First-principles data

At the r2SCAN+rVV10 level, monoclinic CrMnAsF in P2/m shows a density of 5.67 g/cc, a decomposition energy ΔEd (compound minus competing phases) of 102 meV/atom, an atomisation energy per atom of 4.00 eV per atom and an electronic density of states at the Fermi level N(EF) of 0.23 per eV per atom.